Calculated properties

[revPBE+D3] ferruccite (sodium borofluoride): theoretical energy band gap = 8.13 eV